Simulation summary

With r²SCAN, we obtain for V2HfSrO8 (No. 12) a volume of 15 Å³/atom. With AM05, we obtain for Al3InSc2N6 (No. 164) a theoretical smallest direct gap of 1.835 eV. With HSE, we obtain for HfSc2Se4 (No. 65) a density of states within about 0.2 eV of the Fermi level of 0.370 states/eV per atom. With r²SCAN, we obtain for HfZnN2 (No. 156) (uniaxial strain ε = +3% along [0001]) an energy relative to the unstrained cell of 11.75 meV/atom and a uniaxial stress, positive in tension of 10.47 GPa.